Computed values

AlTa2O6 (space group P42/mnm) / PBE0 / calculated direct gap Eg^dir: 2.29 eV / calculated band gap with SOC: 2.18 eV / mass density: 8.39 g cm⁻³ / energy relative to competing phases: 42 meV atom⁻¹
Ba₂CuO₃ (space group Immm) / HSE06 / calculated direct gap Eg^dir: 3.10 eV
Ge3As2P (space group C2/m) / HSE06 / calculated direct gap Eg^dir: 1.74 eV / mass density: 4.36 g cm⁻³ / energy relative to competing phases: 2 meV atom⁻¹
Hg3Br2 (space group Fdd2) / HSE06 / calculated direct gap Eg^dir: 2.14 eV